[HSE06] Rb3NaPbO4 (P2_1/c, #14): calculated energy gap = 3.1 eV
[r²SCAN+rVV10] C20H11N3 (P-1, #2): average volume per atom = 10 Å³/atom
[r²SCAN+rVV10] Ba2Pt4SnBi3 (P-4m2): lightness (L*) = 76, a* value = 3, yellowness (b*) = 11, chroma C* = 11
[r2SCAN] LaMgPd (Pnma): minimum Mg–Pd interatomic distance = 2.84 Å, minimum La–Pd interatomic distance = 3.05 Å